DFT results

We ran HSE06 on ordered Mg0.6Zn0.4Se0.2Te0.8 (#160) and found that its theoretical E_gap is 1.66 eV.
When ScPdAg (Fmm2) is calculated with r2SCAN-L, the theoretical E_gap is 0.00 eV.
We ran rVV10 on CdI2-type HfS2 and found that its theoretical E_gap is 0.98 eV. Experimentally, it has a band gap of 1.9 eV.
When SO3 (P21/c) (+3% biaxial strain in the (010) plane) is calculated with evGW@r2SCAN, the theoretical E_gap is 10.43 eV.
When Mn2AuC (#12) is calculated with HSE12, the theoretical E_gap is 0.00 eV.
We ran HSE06+D3 on BrCl (#63) ((100) plane strained biaxially by +1%) and found that its theoretical E_gap is 3.16 eV.
We ran LDA (VWN) on ScCoPdIn (#216) and found that its theoretical E_gap is 0.00 eV.
We ran LDA on CoPdCu2N (#123) and found that its theoretical E_gap is 0.00 eV.
When MnAu4 (#87) (using the TiAu4 cell parameters) is calculated with HSE06, the theoretical E_gap is 0.00 eV.
We ran LDA on ordered In0.25Al0.75Sb (#25) and found that its theoretical E_gap is 0.89 eV.
We ran r²SCAN on Hf4CN2 (#119) and found that its theoretical E_gap is 0.00 eV.
When InGa3Sb4 (Pm) is calculated with LDA, the theoretical E_gap is 0.00 eV. In experiments on Ga0.75In0.25Sb (alloy, F-43m), the band gap is 0.5 eV (polycrystal, 300 K, electrical and optical).